Calculated properties

* Li4Ag2Sb4S9 (space group #12): DFT (r2SCAN) calculated bandgap 0.49 eV
* Fe7Ge (space group #225): DFT (r2SCAN) largest atom-resolved magnetic moment 2.93 μB, magnetization 2.26 T, spin polarization ratio at the Fermi energy (absolute value) 42 %, E(lowest non-FM order) − E(FM) 136 meV per magnetic atom
* Ba8Mn13Pt3O40 (space group #10): r²SCAN+U (remark: the magnetic order is undecided) largest atom-resolved magnetic moment 2.70 μB, magnetization 0.38 T, E(lowest non-FM order) − E(FM) -31 meV per magnetic atom
* rutile-type CrO2: hybrid DFT (HSE06) magnetic moment per atom 0.67 μ_B/atom [observed: saturation moment per atom = 0.67 μB (approximate)]
* fluorite CeO2: DFT (r2SCAN) magnetic moment per atom 0.00 μ_B/atom
* NbSi2CN3 (space group #156): r²SCAN+rVV10 magnetic moment per atom 0.00 μ_B/atom
* Cu4VSCl6 (space group #216): r²SCAN+U D_calc 3.29 g/cm3, energy relative to competing phases 19 meV/atom, DOS(EF) 0.23 per eV per atom
* PbZr3O8 (space group P1): DFT (r2SCAN) magnetic moment per atom 0.00 μ_B/atom
* pyrochlore Ca2Nb2O7: DFT (r2SCAN) D_calc 4.42 g/cm3, atomisation energy per atom 6.52 eV atom⁻¹ [observed: Ca2Nb2O7 (phase not stated): density = 4.39 g/cm³]
* FeVO(PO4) (space group #15): r²SCAN+U D_calc 4.04 g/cm3
* Li2CoO3 (space group #70): hybrid DFT (HSE06) magnetic moment per atom 0.08 μ_B/atom
* ScNiAs (space group #216): DFT (r2SCAN) bulk modulus 127 GPa